DFT results

1. Na$_2$GeO$_3$ (sodium metagermanate) (Cmc2$_1$, no. 36): an optimally tuned hybrid (PBE-based) tuned amount of Fock exchange in the short range 33.3 %, position variance ⟨r²⟩ − ⟨r⟩² of the tuning Wannier function 0.92 Å²
2. barium vanadium molybdenum oxide (Ba$_2$VMoO$_6$) (Fm-3m, no. 225): r2SCAN magnetization M 0.00 Bohr magnetons per atom
3. Zn$_2$NI (I-42d, no. 122): r2SCAN atomic volume 19.6 Å^3/atom
4. Nb-Be-Al compound NbBe$_4$Al (Cmmm, no. 65): r2SCAN ΔE$_f$ -0.15 eV atom⁻¹
5. thallium cobalt oxide (Tl$_2$CoO$_3$) (P2$_1$, no. 4): r2SCAN+U ΔE$_f$ -0.88 eV atom⁻¹
6. titanium beryllium arsenide (Ti$_6$BeAs$_2$) (P-62m, no. 189): r2SCAN atomic volume 15.4 Å^3/atom
7. tetragonal SrCuO$_2$: r2SCAN ρ 5.78 g/cc, E$_{hull}$ (compound itself excluded from the hull) 9 meV/atom, atomisation energy per atom 4.77 eV atom⁻¹; vs lab value: SrCuO2 (Cmcm): density 5.32 g/cm³ (single crystal, X-ray density)
8. TlWF6 (R-3): r2SCAN+rVV10 ΔE$_f$ -2.65 eV atom⁻¹
9. ScAl(BO3)2 (R-3): r2SCAN magnetization M 0.00 Bohr magnetons per atom
10. LiVO$_3$ (lithium metavanadate) (C2/m, no. 12): r2SCAN+rVV10 ρ 2.72 g/cc, E$_{hull}$ (compound itself excluded from the hull) 21 meV/atom, atomisation energy per atom 5.55 eV atom⁻¹; vs lab value: LiVO3 (C2/c): density 3.005 g/cm³ (single crystal, Archimedes)
11. nickel iron fluoride (Ni$_2$Fe$_3$F$_{10}$) (C2/m, no. 12): r2SCAN+U atomic volume 11.6 Å^3/atom
12. ErMg2 (I4/mmm): PBE B$_0$ 39 GPa